Computed values

Calculations on Ca2NiCuP2 (No. 187) with DFT (r2SCAN) yield a minimum Cu–P interatomic distance of 2.25 Å, a minimum Ni–P interatomic distance of 2.25 Å and a minimum Ca–Ni interatomic distance of 3.01 Å.

Calculations on Hf4PdC3 (R-3m) with DFT (r2SCAN) yield a minimum Hf–C interatomic distance of 2.24 Å and a minimum Hf–Pd interatomic distance of 2.86 Å.